Computed values

Compound & Case & Method & Remark & Mean Z*_aa(K) [e] & Average Born dynamical charge of K along b [e] & Average c-axis Born charge of potassium [e] & Mean Z*_aa(Ba) [e] & Average Born dynamical charge of Ba along b [e] & Average c-axis Born charge of barium [e] \\
\hline
K/Nb co-doped perovskite BaTiO3 (2 K_Ba + 2 Nb_Ti per 8 f.u.) & one quasi-random cell, stress-free, space group Cm, pseudocubic axes a ≤ b ≤ c & PBEsol on r2SCAN+rVV10 geometries & not checked against measurements & 1.20 & 1.20 & 1.19 & 2.75 & 2.75 & 2.83 \\